Simulation summary

An O atom (bonded to 3 In at 2.05 to 2.18 Å) in amorphous In-Zn oxide (In:Zn = 5:1) (defect-free, quenched sample 6) was studied in r²SCAN with semicore states (remark: such values missed their lab check; a learned potential made the glass), where its electric quadrupole coupling constant C_Q of the O-17 nucleus equals 1.88 MHz.
An O atom (bonded to 1 In and 3 Zn; 2.76 Å from the defect) at interstitial H (charge -1; as a hydroxyl; nearest metals Ga at 2.5 Å, Zn at 2.5 Å, In at 3.0 Å, In at 3.0 Å and Ga at 3.0 Å) in a-In–Ga–Zn–O with cation ratio In:Ga:Zn = 1:3:6 was studied in HSE06 on r²SCAN geometries (remark: such values missed their lab check; a learned potential made the glass; it may ionize in a larger cell; metals trap two of the electrons, and in HSE06 such forms are almost never as stable as charge +1), where its electric quadrupole coupling constant C_Q of the O-17 nucleus equals -2.31 MHz.
Within r2SCAN meta-GGA, an O atom (bonded to 2 In and 1 Ga; 3.37 Å from the defect) at an O vacancy with one H 3.0 Å away (charge -1; as H on metal; the missing O was bonded to 2 In and 1 Zn; the metals nearest to the vacant site are In at 1.4 Å, In at 2.4 Å, Zn at 2.6 Å, Ga at 3.1 Å and In at 3.7 Å) in amorphous InGaZnO4 with a low mass density of 4.75 g cm⁻³ (remark: such values missed their lab check; a learned potential made the glass; metals trap two of the electrons, and in HSE06 such forms are almost never as stable as charge +1) is found to have an electric quadrupole coupling constant C_Q of the O-17 nucleus of 5.01 MHz and an electric field gradient asymmetry parameter of 0.60.
Within r²SCAN with semicore states, an O atom (bonded to 3 Ga at 1.81 to 1.91 Å) in a-In–Ga–Zn–O with cation ratio In:Ga:Zn = 1:4:1 (defect-free, melt-quenched sample 8) (remark: such values missed their lab check; a learned potential made the glass) is found to have an electric quadrupole coupling constant C_Q of the O-17 nucleus of 5.19 MHz.
An O atom (bonded to 3 Ga; 3.13 Å from the defect) at an O vacancy (charge 0; the missing O was bonded to 2 In and 2 Ga; nearest metals In at 1.8 Å, Ga at 2.1 Å, Ga at 2.1 Å, In at 2.6 Å and Ga at 3.3 Å) in amorphous In-Ga oxide (In:Ga = 1:2) was studied in r2SCAN meta-GGA (remark: such values missed their lab check; a learned potential made the glass), where its electric quadrupole coupling constant C_Q of the O-17 nucleus equals 5.12 MHz and its electric field gradient asymmetry parameter equals 0.42.
Within LAK on r²SCAN geometries, an O atom (bonded to 3 In; 3.79 Å from the defect) at an O vacancy holding one H (charge -1; as H on metal; the missing O was bonded to 3 In; nearest metals In at 1.7 Å, In at 1.9 Å, In at 2.2 Å, In at 3.3 Å and In at 3.7 Å) in amorphous In2O3 (a-In2O3) (remark: such values missed their lab check; a learned potential made the glass; the structure isn't a minimum in HSE06; it may ionize in a larger cell; metals trap two of the electrons, and in HSE06 such forms are almost never as stable as charge +1) is found to have an electric quadrupole coupling constant C_Q of the O-17 nucleus of 4.86 MHz.
Within HSE06 on r²SCAN geometries, an O atom (bonded to 2 Ga and 1 Zn; 2.99 Å from the defect) at an O vacancy holding one H (charge +1; as H on metal; the missing O was bonded to 2 Ga and 2 Zn; nearest metals Ga at 1.8 Å, Ga at 2.1 Å, Zn at 2.4 Å, Zn at 2.4 Å and Zn at 3.5 Å) in amorphous Ga-Zn oxide (Ga:Zn = 1:1) (remark: such values missed their lab check; a learned potential made the glass) is found to have an electric quadrupole coupling constant C_Q of the O-17 nucleus of 5.94 MHz.
An O atom (bonded to 1 In and 3 Zn; 2.81 Å from the defect) at an O vacancy with one H 2.6 Å away (charge -1; as H on metal; the missing O was bonded to 1 Ga and 3 Zn; the metals nearest to the vacant site are Ga at 1.5 Å, Zn at 1.7 Å, Zn at 1.8 Å, Zn at 3.0 Å and Ga at 3.3 Å) in a-In–Ga–Zn–O with cation ratio In:Ga:Zn = 1:3:2 was studied in LAK on r²SCAN geometries (remark: such values missed their lab check; a learned potential made the glass; metals trap two of the electrons, and in HSE06 such forms are almost never as stable as charge +1), where its electric quadrupole coupling constant C_Q of the O-17 nucleus equals 2.91 MHz.